{"compound": "amorphous SiO2 with 4.1×10¹⁴ OH/cm²", "system": "reaction [C5H9O2]* + HfCp(NMe2)3 → NMe2* + [C5H9O2]Hf(C5H5)(NMe2)2 (HfCp(NMe2)3 = (cyclopentadienyl)tris(dimethylamido)hafnium) at a full inhibitor layer of pivalic acid (bound by tBuCOOH + OH* → C5H9O2* + H2O; 2.8 per nm²), less one molecule per cell,, 1.45 nm² cell", "method": "optB88-vdW//r2SCAN+rVV10", "remark": "not checked against measurements; from a constrained structure, not a true saddle; one patch of a glass that a learned potential made; the slab has a lower form", "transition-state energy referenced to the reactants at infinite separation [eV]": 0.49, "ΔE‡ (from the adsorbed state) [eV]": 1.88}